DFT results

We ran PET-OMat-S (machine-learned potential) on cubic Cu4 In1 Li1 (space group F-43m, #216) and found that its enthalpy of formation is -0.09 eV per atom.

When rhombohedral C1 Ga1 Nb2 (space group R-3m, #166) is calculated with r²SCAN+SOC (remark: doubtful: it includes the strain energy of another functional's geometry), the enthalpy of formation is -0.55 eV per atom.

We ran r²SCAN-L on YbPd2 (space group Fd-3m) and found that its enthalpy of formation is -0.86 eV per atom.

We ran PBEsol on Mo2Co3 (space group R-3m) and found that its enthalpy of formation is 0.21 eV per atom.

When hexagonal Cu6 In2 Sb1 Sn1 (space group P-6m2, #187) is calculated with BLYP (remark: doubtful: it includes the strain energy of another functional's geometry), the enthalpy of formation is 0.25 eV per atom.

When 1T-PdSe2 (space group P-3m1) is calculated with vdW-DF2, the enthalpy of formation is -0.25 eV per atom.

We ran HSE06 on tetragonal Ge7 Pb1 (space group P-4m2, #115) (remark: doubtful: it includes the strain energy of another functional's geometry) and found that its enthalpy of formation is 0.11 eV per atom.

When orthorhombic Ni5 Zn1 (space group Cmmm, #65) is calculated with MS-B86bl (remark: doubtful: it includes the strain energy of another functional's geometry), the enthalpy of formation is -0.07 eV per atom.

When triclinic Ca1 Ge1 O7 Si1 Zr1 (space group P1, #1) is calculated with MACE-MPA-0+D3(BJ) (machine-learned potential), the enthalpy of formation is -2.98 eV per atom.

We ran optB88-vdW on tetragonal Ag1 Pd2 Zn1 (space group P4/mmm, #123) (started as P4/mmm) and found that its enthalpy of formation is -0.34 eV per atom.

When triclinic H1 K1 O3 Se1 (space group P-1, #2) is calculated with PBEsol, the enthalpy of formation is -1.29 eV per atom. As measured, H1 K1 O3 Se1 (phase not stated) has a formation enthalpy of -773.49 kJ/mol (polycrystal, 298.15 K, solution calorimetry).

We ran r²SCAN+SOC on Mg2RhAl3 (space group R-3m) and found that its enthalpy of formation is -0.46 eV per atom.

When orthorhombic Hg3 S2 Se2 Zn1 (space group Fmm2, #42) is calculated with PBEsol+D3(BJ) (remark: doubtful: it includes the strain energy of another functional's geometry), the enthalpy of formation is -0.33 eV per atom.

When tetragonal Br1 F1 Na1 (space group I4/mmm, #139) is calculated with RPA@r²SCAN, the enthalpy of formation is -1.91 eV per atom.

We ran PBEsol on monoclinic Ag3 Au1 In5 Sn3 (space group Cm, #8) and found that its enthalpy of formation is -0.08 eV per atom.

When In2ZrBr6 (space group R-3) is calculated with rev-vdW-DF2, the enthalpy of formation is -1.36 eV per atom.

We ran GAM on Ca2Ti2S3O3 (space group Fmm2) (remark: doubtful: it includes the strain energy of another functional's geometry) and found that its enthalpy of formation is -1.87 eV per atom.

We ran optB88-vdW on trigonal Au3 Co1 In2 (space group P3m1, #156) (remark: doubtful: it includes the strain energy of another functional's geometry) and found that its enthalpy of formation is 0.19 eV per atom.

We ran RPA@r²SCAN on rhombohedral Na1 S1 Se1 Y1 (space group R3m, #160) (remark: doubtful: it includes the strain energy of another functional's geometry) and found that its enthalpy of formation is -2.11 eV per atom.

We ran r²SCAN+D3(BJ) on orthorhombic Al2 As3 B4 N3 (space group Amm2, #38) and found that its enthalpy of formation is -0.20 eV per atom.

When rhombohedral C1 Ge3 Si6 (space group R3m, #160) is calculated with LAK (remark: doubtful: it includes the strain energy of another functional's geometry), the enthalpy of formation is 0.27 eV per atom.

When rhombohedral C3 Ge1 Sn10 (space group R3m, #160) is calculated with rev-vdW-DF2, the enthalpy of formation is 0.52 eV per atom.

We ran vdW-DF3-opt1 on tetragonal Be1 Te4 Zn3 (space group I-42m, #121) and found that its enthalpy of formation is -0.42 eV per atom.

We ran MACE-MPA-0 (machine-learned potential) on tetragonal Au5 Pd2 Zn1 (space group I4/mmm, #139) and found that its enthalpy of formation is -0.13 eV per atom.

We ran PBEsol on MnPd2Al4 (space group R-3m) (spins ferromagnetic) and found that its enthalpy of formation is -0.60 eV per atom.

We ran SCAN+rVV10 on tetragonal Ag1 Ba1 Ge1 Na1 S4 (space group I-4, #82) and found that its enthalpy of formation is -1.20 eV per atom.

We ran HSE06 on LaLuAl2O6 (space group P-3m1) and found that its enthalpy of formation is -3.29 eV per atom.

When tetragonal Bi5 In1 Sr2 (space group I4/mmm, #139) is calculated with PBEsol, the enthalpy of formation is -0.48 eV per atom.

We ran SevenNet-l3i5 (machine-learned potential) on MnFePd2 (space group I4/mmm) (remark: not the ground state) and found that its enthalpy of formation is -0.13 eV per atom.

When In2N (space group P63mc) is calculated with PET-OMat-S (machine-learned potential), the enthalpy of formation is 0.29 eV per atom.

When trigonal C2 Ge3 Hg1 (space group P3m1, #156) is calculated with HSE06 (remark: doubtful: it includes the strain energy of another functional's geometry), the enthalpy of formation is 1.05 eV per atom.

We ran mBEEF on tetragonal Ag2 Al1 H5 (space group P4/mmm, #123) and found that its enthalpy of formation is 0.47 eV per atom.